DFT results

Q: What does DFT (PBEsol) give for tetragonal CaPdPtGe$_{2}$ (P4/nmm)?
A: The lowest q = 0 optical phonon frequency ν$_{opt}$ (minus sign if imaginary) is 48.53 1/cm.

Task: estimate the MACE-MPA-0 (machine-learned potential) result for monoclinic Au$_{2}$SnBi$_{2}$ (P2$_{1}$/m).
Answer: lowest q = 0 optical phonon frequency ν$_{opt}$ (minus sign if imaginary) 18.49 1/cm